Computed values

Compound, Space group, Case, Method, Remark, Result
LaNiSi, I41md, "neutral La vacancy, La-rich", r2SCAN, -, defect formation energy 4.5 eV
triclinic Hf2MoO6 (01-1), "P-1, #2", "terminated by O over O and Hf2MoO2, from the bulk band edges", r2SCAN+U, -, CBM depth below vacuum 4.8 eV
β-bismuth tetratitanate (40-3), -, "terminated by O over O and O, from the bulk band edges", HSE06, -, CBM depth below vacuum 4.5 eV
triclinic lutetium pyrogermanate, "P-1, #2", point defect Ge(i), HSE06, -, (4+/2+) thermodynamic transition level above the valence band edge 2.54 eV; (4+/2+) thermodynamic transition level below the conduction band edge 2.76 eV; (2+/0) thermodynamic transition level above the valence band edge 3.45 eV; (2+/0) thermodynamic transition level below the conduction band edge 1.85 eV; (0/2−) thermodynamic transition level above the valence band edge 4.48 eV; (0/2−) thermodynamic transition level below the conduction band edge 0.83 eV
monoclinic titanium triselenide (100), "P2_1/m, #11", terminated by Se over Se and Ti, r2SCAN+rVV10, -, half the trace of the surface stress tensor (tensile positive) -0.1 N/m
orthorhombic calcium scandate, "Cmcm, #63", point defect Fe(Sc), HSE06, -, (2+/1+) thermodynamic transition level above the valence band edge 0.22 eV; (2+/1+) thermodynamic transition level below the conduction band edge 4.27 eV; (1+/0) thermodynamic transition level above the valence band edge 0.68 eV; (1+/0) thermodynamic transition level below the conduction band edge 3.80 eV; (0/1−) thermodynamic transition level above the valence band edge 2.82 eV; (0/1−) thermodynamic transition level below the conduction band edge 1.67 eV
Ca2ZrO4, Pbam, "Zr on Ca's site, in the growth that favours it most", r2SCAN with HSE06 band edges, further charges may be stable, "defect formation energy ΔHD,q (q = +2, EF = EV) -7.86 eV; defect formation energy ΔHD,q (q = +1, EF = EV) -3.39 eV; defect formation energy ΔHD,q (q = 0, EF = EV) 1.84 eV"
monoclinic Mg2SeTe, "Cm, #8", "point defect Pm(Mg), site 2a at 0.75 0 0.21", r2SCAN+rVV10 with HSE06 band edges, further charges may be stable, "zero-phonon line for hole capture in charge state 0 2.36 eV; lattice reorganization energy λ (h⁺ capture, initial q = 0) 0.58 eV; average vibrational quantum for hole capture by a center of charge 0 23 meV; S (Huang–Rhys, lower bound) for h⁺ capture at q = 0 25.6; classical energy barrier for hole capture by multiphonon emission at charge 0 1.37 eV; photoluminescence peak energy for radiative recombination of a valence-band hole with the defect in charge state 0 1.78 eV"
rhombohedral DyRbS2, "R-3m, #166", point defect Zr(Dy), r2SCAN+rVV10 with HSE06 band edges, further charges may be stable; 4f levels left out, (1+/0) thermodynamic transition level above the valence band edge 2.45 eV; (1+/0) thermodynamic transition level below the conduction band edge 0.74 eV
cubic MnO4Rh2 (100), "Fd-3m, #227", "terminated by half a layer of Mn over 2 O, from the bulk band edges", HSE06, -, CBM depth below vacuum 2.6 eV
β-molybdenum disilicide (10-11), -, "terminated by half a layer of Si over Si, from the bulk band edges", HSE06, -, CBM depth below vacuum 3.9 eV
orthorhombic PbC2O4·2H2O (010), "Pnma, #62", "terminated by 2 O over CH2, from the bulk band edges", HSE06, -, ionization potential (IP) 7.6 eV
hexagonal mercury (21-31), "P6/mmm, #191", terminated by Hg over Hg and Hg, r2SCAN, -, vertical relaxation of surface mercury (negative towards the centre of the slab) -0.49 Å
calcium ferrite-type CaAl2O4, "Pnma, #62", "Ca diffusion via vacancies, ion charge: 2, path: the easiest", HSE06 on a learned potential's paths, -, diffusion energy barrier 1.08 eV
hexagonal Sn3Ti5 (10-12), "P6_3/mcm, #193", terminated by Sn over Ti, r2SCAN, -, E_surf 1.5 J m⁻²
CuIrO4, Cmmm, -, r2SCAN, -, ΔHf -0.7 eV per atom
hexagonal Al3Co2CuZr3 (11-20), "P-62m, #189", terminated by 2 Zr over Al, r2SCAN, -, work function 3.8 eV
hexagonal B6Mg2Mo (10-10), "P6/mmm, #191", terminated by MgB2 over MoB2, r2SCAN, -, vertical relaxation of surface boron (negative towards the centre of the slab) -0.13 Å; vertical relaxation of surface magnesium (negative towards the centre of the slab) 0.16 Å
tetragonal PdPt2Y (111), "P4/mmm, #123", terminated by PdPt2Y over PdPt2Y, r2SCAN, -, vertical relaxation of surface platinum (negative towards the centre of the slab) -0.08 Å; vertical relaxation of surface yttrium (negative towards the centre of the slab) 0.06 Å; vertical relaxation of surface palladium (negative towards the centre of the slab) -0.02 Å
HfRuSb, F-43m, "(110) surface, ending in HfRuSb over HfRuSb", r2SCAN, -, E_surf 1.5 J m⁻²
Zn2TiO4, Imma, "(101) surface, ending in half a plane of Zn over Zn and 4 O, from the bulk band edges", HSE06, -, ionization potential (IP) 5.5 eV
monoclinic lithium peroxide, "C2/m, #12", "point defect F(O), in equilibrium with the phases into which the crystal would decompose", r2SCAN with HSE06 band edges, further charges may be stable, defect formation energy at mid-gap 0.62 eV
baddeleyite-type hafnia, -, (Ca(Hf) + Lu(Hf)) complex, PBE0, the host may rearrange around Ca_Hf–Lu_Hf(+2); the host may rearrange around Ca_Hf–Lu_Hf(+1), (2+/1+) thermodynamic transition level above the valence band edge 0.63 eV
tetragonal hafnium titanate (101), "I-4m2, #119", "terminated by O over Ti, from the bulk band edges", HSE06, -, CBM depth below vacuum 5.0 eV